| crystal | symmetry | system | theory | remark | result |
|---|---|---|---|---|---|
| α-MoO3 | Pnma | Fe substituting for Mo, 25% Fe | r2SCAN meta-GGA | - | net μ_spin per cell 2 Bohr magnetons; largest local magnetic moment (spin contribution) 1.432 Bohr magnetons |
| PdLaSi | P2₁3, No. 198 | - | DFT (PBEsol) | - | average DOS within approximately ±0.4 eV of the Fermi level 0.562 states/eV per atom; Voigt–Reuss–Hill shear modulus 21.54 GPa; polycrystalline Young's modulus (Hill) 60.24 GPa; stiffness matrix element C11 114.7 GPa; stiffness matrix element C12 90.90 GPa; stiffness matrix element C44 31.99 GPa |
| SnIn₆Ag₂ | Cm, No. 8 | neutral Sn on the In site (site 6 of 6), calculated in a cell of 27 atoms | HSE06 hybrid DFT | - | average DOS within approximately ±0.4 eV of the Fermi level 0.364 states/eV per atom |
| Cu₃Au | I4/mmm, No. 139 | neutral Au vacancy, 32-atom cell, Cu-rich growth conditions | PET-MAD-S 1.6 (machine-learned potential) | - | ΔEf 1.62 eV |
| CoNi2AuN | P4/mmm | Sn substituting for Co, 1 in 6 | DFT (PBEsol) | - | average DOS within approximately ±0.4 eV of the Fermi level 1.019 states/eV per atom; degree of spin polarisation around EF -37.48 %; net μ_spin per cell 7.428 Bohr magnetons; largest local magnetic moment (spin contribution) 1.223 Bohr magnetons |
| Nb4ZnSi | P4/mcc | neutral Si vacancy, 24-atom cell | HSE06 hybrid DFT | - | average DOS within approximately ±0.4 eV of the Fermi level 0.597 states/eV per atom |
| AlIn₂ScN₄ | P2/m, No. 10 | - | DFT-LDA | - | calculated maximum bandgap in the neighbourhood of the Fermi energy 0.893 eV; calculated highest occupied to lowest unoccupied eigenvalue gap 0.893 eV |
| Cu₂NiPd₃ | P4/mmm, No. 123 | (110)-oriented surface, 6.2-Å-thick slab | PET-OMat-S (machine-learned potential) | - | surface formation energy 1.49 J/m^2 |
| EuCu2Si2 | I4/mmm | (100) surface, 4.0 Å film | DFT (PBEsol) | - | magnetic moment per atom 1.40 μ_B/atom |
| PbZrSr₂O₆ | R3, No. 146 | - | DFT (PBEsol) | - | stiffness matrix element C44 54.18 GPa; highest phonon frequency at q = 0 for the cell used in the calculation 712.0 cm⁻¹; polycrystalline Poisson's ratio ν (Hill average) 0.307; polycrystalline P-wave velocity 5.614 km/s; S-wave velocity of the polycrystalline material 2.965 km/s; Debye temperature derived from elastic moduli 407.3 K |
| wurtz-stannite HgCu₂SiS₄ | - | Cr dopant on a Si site, 1/4 substitution | LC-ωPBE | - | calculated maximum bandgap in the neighbourhood of the Fermi energy 5.822 eV; calculated highest occupied to lowest unoccupied eigenvalue gap 5.822 eV; net μ_spin per cell 2 Bohr magnetons; largest local magnetic moment (spin contribution) 2.119 Bohr magnetons |
| GaAl3As3Sb | P3m1 | (11-20) surface, 6.1 Å film | HSE06 hybrid DFT | - | EA 4.33 eV |
| ordered Hf₀.₇₅Zr₀.₂₅Cl₂ | Cm, No. 8 | - | MACE-MPA-0+D3(BJ) (machine-learned potential) | doubtful: it relaxed to a cell whose proportions differ from the given one's by over 8% | Voigt–Reuss–Hill shear modulus 19.25 GPa; polycrystalline Young's modulus (Hill) 49.88 GPa; highest phonon frequency at q = 0 for the cell used in the calculation 284.1 cm⁻¹; mixing energy relative to ZrCl₂ and HfCl₂ in the Fmm2 structure -2.956 meV/atom; polycrystalline Poisson's ratio ν (Hill average) 0.296 |
| L21 InNi₂Sc | - | Nb dopant on a Sc site, 25% Nb doping | r2SCAN+rVV10 | - | average DOS within approximately ±0.4 eV of the Fermi level 0.656 states/eV per atom |
| HfZrS2Se2 | - | sheet | SOGGA | - | EA 5.05 eV |
| Ni₅Pt₂Fe₂ | - | (100)-oriented film, slab thickness of about 12 Å, surface indexed in the ordered cell | DFT (PBEsol) | - | average DOS within approximately ±0.2 eV of the Fermi level 1.141 states/eV per atom; degree of spin polarisation around EF -68.80 %; largest local magnetic moment (spin contribution) 2.802 Bohr magnetons |